Compound	Symmetry	System	Theory	Remark	Result
Ti2WSi2C5	R3m, No. 160	boron at the carbon position (site 3 of 5), 1 of 20 replaced	HSE06 hybrid DFT	-	electronic DOS in a window of about ±0.4 eV centered on the Fermi energy 0.118 states/eV per atom
Ca2Sr3Sb3	P63/mcm, No. 193	barium at the calcium position, 1 of 8 replaced	r2SCAN meta-GGA	-	electronic DOS in a window of about ±0.4 eV centered on the Fermi energy 0.284 states/eV per atom
CoBaSO	P21/m, No. 11	sodium at the barium position, 1 of 8 replaced	HSE06 hybrid DFT	-	substitution energy E_sub 3.3 eV
SnHfS3Se(110) surface	Imm2, No. 44	5.2 Å thick film	DFT-LDA	doubtful: it includes the strain energy of another functional's geometry	surface energy γ 0.6 J m-2
Ni2CoRu(10-10) surface	R-3m, No. 166	4.4 Å thick film	GGA-PBEsol	-	net magnetic moment μ 0.8 μ_B/atom
Cs2UO4	I4/mmm	(100) surface, 10.9 Å film	GGA-PBEsol	-	surface energy γ 0.5 J m-2
Sc8Ag4LiMg2Cu	Imm2	-	GGA-PBEsol	-	electronic DOS in a window of about ±0.4 eV centered on the Fermi energy 1.060 states/eV per atom; mixing energy relative to Sc4Ag2MgCu and Sc4Ag2LiMg in the Amm2 structure 1.289 meV per atom
Pd5RuNb2	Pbam, No. 55	neutral oxygen interstitial defect, supercell of 32 atoms	r2SCAN+D3(BJ)-ATM	-	electronic DOS in a window of about ±0.4 eV centered on the Fermi energy 0.451 states/eV per atom
ZnLiBO3	P-1, No. 2	neutral lithium self-interstitial, supercell size: 48 atoms, reference: pure elements	GGA-PBEsol	-	defect formation energy 0.7 eV
Sn3Zn4SiP8	C2, No. 5	-	PET-OMAD-S (machine-learned potential)	-	Voigt–Reuss–Hill shear modulus 39.25 GPa; E_Hill 100.0 GPa; maximum zone-centre vibrational frequency of the computational cell 430.1 cm⁻¹; mixing energy relative to ZnSnP2 and ZnSiP2 in the I-42d structure 12.56 meV per atom; VRH Poisson's ratio 0.274; v_L (polycrystal) 5.389 km/s
GaAl2BP4	P3m1	neutral Ga-on-P antisite (next to 1 B), 32-atom cell, from the pure elements	MACE-MPA-0 (machine-learned potential)	-	defect formation energy 1.4 eV
AgNi6S8	R-3, No. 148	chlorine at the sulfur position (next to 1 Ag and 3 Ni), 1 of 16 replaced	r2SCAN meta-GGA	-	cell parameter a 9.006 Å; c-axis length 10.34 Å; ⟨d⟩ from the doped site to its 4 NNs 2.436 Å; per-atom volume change ΔV/V_0 0.476 %
Mo2V7(100) surface	C2/m, No. 12	17.9 Å thick film	HSE06 hybrid DFT	-	workfunction 3.7 eV
SnIn2ZnSr	I4mm, No. 107	-	BEEF-vdW	doubtful: it includes the strain energy of another functional's geometry	formation energy per atom -0.3 eV atom⁻¹
Hg2ZnSe2Te	P1, No. 1	-	GGA-PBEsol	-	mixing energy relative to Hg3Se2Te and Zn3Se2Te in the P31m structure 5.526 meV per atom
Zn2Hg2STe3	Cm, No. 8	neutral tellurium antisite on the mercury site (next to 2 S and 2 Te), supercell size: 32 atoms, reference: pure elements	r2SCAN meta-GGA	-	defect formation energy 1.6 eV
Y3MgBa3Se8	R-3m, No. 166	bromine at the selenium position (6-fold site), 1 of 16 replaced	HSE06 hybrid DFT	doubtful	substitution energy E_sub 1.5 eV
AlMnB	C2/m, No. 12	neutral aluminum-site vacancy, supercell of 36 atoms	r2SCAN meta-GGA	-	maximum change in position of a host atom 0.378 Å
Cd7HgS8	P3m1	neutral Cd vacancy (site 4 of 7), 48-atom cell	r2SCAN+rVV10	doubtful: the moment doesn't fit the electron count, so bands are partly filled on this k-mesh	net spin magnetic moment per cell 1.552 μB; maximum site-projected spin moment 0.265 μB
SnGaAu3(100) surface	P21/m, No. 11	10.9 Å thick film	DFT-LDA	-	electronic DOS in a window of about ±0.2 eV centered on the Fermi energy 0.338 states/eV per atom
Co3RhRu3	R3m, No. 160	-	GGA-PBEsol	-	formation energy per atom 0.2 eV atom⁻¹
AlAgSTe	I212121, No. 24	-	PET-OMat-S (machine-learned potential)	-	Voigt–Reuss–Hill shear modulus 15.45 GPa; E_Hill 41.46 GPa; maximum zone-centre vibrational frequency of the computational cell 394.4 cm⁻¹; VRH Poisson's ratio 0.342; v_L (polycrystal) 3.719 km/s; polycrystalline transverse sound velocity 1.822 km/s
Ir3Si	I4/mcm, No. 140	aluminum at the iridium position (13-fold site), 1 of 24 replaced	r2SCAN meta-GGA	-	electronic DOS in a window of about ±0.4 eV centered on the Fermi energy 0.501 states/eV per atom
GaCuAu4	Cmmm, No. 65	-	r2SCAN+D3(BJ)-ATM	-	formation energy per atom -0.1 eV atom⁻¹
MoNiP	P-62m	-	BEEF-vdW	-	electronic DOS in a window of about ±0.4 eV centered on the Fermi energy 0.691 states/eV per atom
In3SeF7	-	bromine at the fluorine position (site 1 of 3) in a sheet, 1 of 21 replaced	r2SCAN+rVV10	doubtful: it includes the strain energy of another functional's geometry	substitution energy E_sub 1.7 eV
AlGa8Pd6	R-3, No. 148	-	HISS	-	theoretical energy gap 0.0 eV
Ru2Sc3Mg(110) surface	P4/mmm, No. 123	4.5 Å thick film	HSE06 hybrid DFT	doubtful	electronic DOS in a window of about ±0.2 eV centered on the Fermi energy 0.642 states/eV per atom
Al3CuCoRh	C2, No. 5	gold at the rhodium position, 1 of 4 replaced	r2SCAN meta-GGA	-	substitution energy E_sub 1.9 eV
In7P3As4	R3	Si substituting for P, 1 in 6	r2SCAN meta-GGA	doubtful	net spin magnetic moment per cell 0.248 μB; maximum site-projected spin moment 0.039 μB
NbTa2ZrN4(11-20) surface	P-6m2, No. 187	6.0 Å thick film	HISS	-	workfunction 3.9 eV
Bi5Hf4Sb3	Fmm2, No. 42	-	HSE12s+SOC	-	mean atomic volume 26 Å^3/atom